Simulation summary

According to DFT-HSE06, the oxygen-magnesium pair (O_N–Mg_B) in h-boron nitride (at the measured lattice, charge +1, spin 1/2, about Cs symmetry, nucleus: B with 3 N at 1.44 to 1.45 Å, 3.76 Å from the atom with the most spin, mean of 2 alike) (remark: in a test radical the isotropic part was over 25% off the all-electron value) has an isotropic component of the boron-11 hyperfine interaction of 3.54 MHz and an axial part b of the boron-11 hyperfine tensor (where A∥ = a + 2b) of 0.81 MHz.